Q: What does r²SCAN ΔSCF on r²SCAN+rVV10 geometries give for a C atom (bonded to 2 H and 2 C; one of 2 alike) of intact adsorbed tricarbonyl(1,3-cyclohexadiene)ruthenium on bare Mo(110) (coverage 0.89 per nm²) (remark: not checked against measurements; a charge-transfer final state, so the main line may lie higher)?
A: The core-level C 1s binding-energy shift (relative to C bonded to 2 H and 2 C in gaseous Ru(chd)(CO)3, after adding the adsorbate-free surface's work function) is -1.22 eV and the final-state (screening) part of the C 1s shift (relative to C bonded to 2 H and 2 C in gaseous Ru(chd)(CO)3, after adding the adsorbate-free surface's work function) is -1.59 eV.

Task: estimate the HSE06 ΔSCF on r²SCAN+rVV10 geometries result for a C atom (bonded to 3 H and C; C-C 1.51 Å) of intact adsorbed AlMe2(OiPr) on CH<sub>3</sub>-terminated amorphous SiO<sub>2</sub> (4.1 Si-CH<sub>3</sub> nm⁻²) (coverage = 0.69/nm2) (remark: not checked against measurements; one small patch, and a learned potential made the glass).
Answer: C 1s core-level shift (CLS) referenced to the C atom with 3 H and one C as neighbors in an isolated AlMe2(OiPr) molecule -0.11 eV

Q: What does HSE06 ΔSCF on r²SCAN+rVV10 geometries give for a C atom (bonded to 3 H and C) of intact adsorbed Pt(MeCp)Me3 on pristine (0001) facet of α-phase Al<sub>2</sub>O<sub>3</sub> (coverage = 0.73/nm2) (remark: not checked against measurements)?
A: The core-level C 1s binding-energy shift (relative to C bonded to 3 H and C in gaseous Pt(MeCp)Me3) is -0.67 eV.

Task: estimate the PBEsol ΔSCF on r²SCAN+rVV10 geometries result for a C atom (in C5H9O2; bonded to H, O and 2 C) of reacted acetylacetone (enol) (turned into C5H9O2 (with H from the slab, on Si)) on Si(111), with one H on each top Si atom (coverage 0.87 per nm²) (remark: not checked against measurements; other products may be lower).
Answer: C 1s core-level shift relative to C bonded to O and 2 C in gas-phase Hacac (heavy-atom neighbors at 1.25, 1.43 and 1.50 Å) -1.80 eV